| compound | system | functional | remark | result |
|---|---|---|---|---|
| aqueous reaction Si(OH)3-NHSiH3 + OH⁻ (Si–N scission, SiN_x cluster model) | associative attack at 1 molar etchant, with 4 more water molecules included explicitly | r2SCAN-D4/SMD//B3LYP-D4 | this method missed its lab check | free energy of the pre-reaction complex with respect to the isolated reactants at 25 °C -22.7 kJ mol⁻¹; Gibbs free energy of the first transition state (Si-O bond formation and H transfer) relative to the separated reactants at 25 °C 36.7 kJ mol⁻¹; Gibbs free energy of the first intermediate (adduct) relative to the separated reactants at 25 °C 12.7 kJ mol⁻¹; Gibbs free energy change from the isolated reactants to the second transition state (hydrogen transfer) at 25 °C 32.6 kJ mol⁻¹; ΔG(IM2) relative to isolated reactants (adduct, T = 25 °C) 22.6 kJ mol⁻¹; Gibbs energy ΔG of the post-reactive complex relative to the reactants at infinite separation (25 °C) -51.7 kJ mol⁻¹ |
| hydroxylated α-Al2O3(0001) (15.3 bridging OH/nm²) | surface O atom (bonded to H and 2 Al, and to In of the adsorbate; donating an H bond to O; level with the adsorbate-free surface's top heavy atom) beside intact adsorbed In(NMe2)3, at a coverage of 0.73/nm² | HSE06 ΔSCF on r2SCAN+rVV10 geometries | its lab check passed, but had no case like this | O 1s BE (vs. E_vac of the adsorbate-free surface, one-point calibration to experiment) 536.05 eV; EB(O 1s) − EB(substrate O 1s) 1.90 eV |
| Al(CH3)2 on the Al-terminated RuAl(100) surface bearing 2.5 acetylacetonate ligands per nm² | 1.61 nm² cell, acac: acetylacetonate | rev-vdW-DF2 | this method missed its lab check on clean surfaces | E_f [reference phases: Al(s), CH4(g), H2(g)] 0.56 eV |
| HCOOH adsorbed on the (111) face of rhodium with an existing adlayer of 1.9 EtCp/nm² | 1.57 nm² surface supercell | rev-vdW-DF2 | this method missed its lab check on clean surfaces | adsorption energy, with more negative values meaning stronger binding -0.64 eV |
| clean (0001) surface of ruthenium | band of the antisymmetric C-H stretch of CH3 bonded to C (2 modes per cell) at the reacting site before the step Et* → CH2=CH2* + H* (earlier: Et is adsorbed alone), 1.0 nm² supercell | DFT-PBEsol | - | mean bond length ⟨r⟩ of the stretching bonds 1.103 angstrom |
| β-Si3N4 (0001) with surface densities of 6.0 nm⁻² for NH2 and 6.0 nm⁻² for NH | O atom (in a molecule with no bond to the surface; bonded to C; accepting an H bond from N, accepting an H bond from O) of intact adsorbed 2,2,6,6-tetramethyl-3,5-heptanedione (enol), at a coverage of 0.67/nm² | r2SCAN ΔSCF on r2SCAN+rVV10 geometries | not checked against measurements; less sure, as electrons probably drifted into a level that the hole pulls down | core-level O 1s binding-energy shift (relative to O bonded to C in gaseous Hthd) -0.67 eV; final-state (screening) part of the O 1s shift (relative to O bonded to C in gaseous Hthd) -0.80 eV |
| orthorhombic PbZrO3 | substitutional Cd on the Zr site (Cd_Zr) | DD-RSH-CAM | - | transition level ε(0/-2) measured from the VBM 0.94 eV; transition level ε(0/-2) measured down from the CBM 3.48 eV |
| the gas-phase oxidative addition MoHCp(CO)2 + H2O → MoH2Cp(OH)(CO)2 | - | PW6B95-D3(BJ)//ωB97X-D3(BJ) | the same calculation in ωB97M-V missed its lab check on activation energies | ΔH‡ (298 K, singlet path, vs. separated reactants) 33.1 kJ mol⁻¹ |